DFT results

* L12 LaPd3 (Pm-3m): r2SCAN meta-GGA SC transition temperature (mu star = 0.10) 0.00 K, SC transition temperature (mu star = 0.16) 0.00 K
* Mo2RhPt (Pmm2): r2SCAN meta-GGA SC transition temperature (mu star = 0.10) 0.54 K, SC transition temperature (mu star = 0.16) 0.00 K
* Nb4NiSi (P4/mcc): r2SCAN meta-GGA SC transition temperature (mu star = 0.10) 5.5 K, SC transition temperature (mu star = 0.16) 2.6 K
* rock-salt YBi (Fm-3m): PBEsol+SOC SC transition temperature (mu star = 0.10) 0.00 K, SC transition temperature (mu star = 0.16) 0.00 K